First-principles data

crystal  case  method  remark  shortest bond from adsorbate Ru to surface Ta [Å]  shortest bond from adsorbate C to surface Ta [Å]  shortest bond from adsorbate Ru to surface C [Å]  shortest bond from adsorbate H to surface Ta [Å]  largest change in Ru-C bond length on adsorption [Å]  largest change in C-C bond length on adsorption [Å]
Ru(η5-C5H5)2 on clean TaC (100)  coverage 0.78 per nm², intact  r2SCAN+rVV10  partly dissociated, with a bond stretched by over 18%  2.77  2.44  2.02  1.97  1.834  -0.073